Hf6FeCo2N6 (space group Fmmm, no. 69) / PET-OMat-S (machine-learned potential) / G_Hill 136.3 GPa / Young's modulus E in the Hill approximation 343.6 GPa / highest Gamma-point phonon wavenumber of the calculated cell 618.2 cm-1 / E_mix (ref. Hf2CoN2 and Hf2FeN2, both I4/mmm) 2.298 meV per atom / Poisson's ratio (Voigt–Reuss–Hill average) 0.261 / speed of sound (longitudinal, polycrystalline) 5.792 km s⁻¹
Sc6Si2Te3Se (space group P-1, no. 2), neutral antisite selenium on the tellurium sublattice (site 1 of 2), 36-site supercell / WC / density of states within about 0.4 eV of the Fermi energy 0.385 states/eV per atom
MoSi7C8 (space group I-4m2, no. 119), neutral vacancy on the carbon sublattice (next to 1 Mo and 3 Si), 32-atom cell, chemical potentials of the pure elements / HSE06 (remark: doubtful: it includes the strain energy of another functional's geometry) / E_form 1.92 eV
(010) ScCr2Te4 surface (space group C2/m, no. 12), 9.9-Å-thick slab / GGA-PBEsol / density of states within about 0.2 eV of the Fermi energy 0.471 states/eV per atom / spin polarisation in the vicinity of the Fermi level 61.13 % / maximum site-projected spin moment 3.418 Bohr magnetons
(110) YScN2 surface (space group I4_1/amd, no. 141), 6.6-Å-thick slab / r²SCAN / CBM depth below vacuum 1.72 eV
MnAl (space group Pm-3m) / PBEsol+DMFT / largest long-lived d-shell local moment in the paramagnetic state 1.957 Bohr magnetons / largest instantaneous d-shell magnetic moment 2.566 Bohr magnetons
Cs2Mn3Se4 (space group Ibam, no. 72) / vdW-DF2 (remark: not the ground state) / calculated occupied-unoccupied gap 0.118 eV
(110) EuCrO4 surface (space group I4_1/amd, no. 141), 5.2-Å-thick slab / HISS / magnetization M 1.17 Bohr magnetons per atom
Cr3Si-type Ti3Pt, calcium substituting for titanium, 1 out of 24 / r²SCAN+SOC (remark: doubtful: it includes the strain energy of another functional's geometry) / substitution energy 2.78 eV
Si4CGe3 (space group C2, no. 5), arsenic substituting for germanium (site 3 of 3), 1 out of 24 / HSE06 / calculated largest energy gap near the Fermi level 0.827 eV / calculated occupied-unoccupied gap 0.000 eV
LaPt4Ni (space group P-31m, no. 162), iridium substituting for platinum (6-fold site), 1 out of 24 / r²SCAN / substitution energy 0.97 eV
(110) Hf3TaFe4 surface (space group P4/mmm, no. 123), 10.9-Å-thick slab / PET-OMat-S (machine-learned potential) / γ_surf 2.09 J m⁻²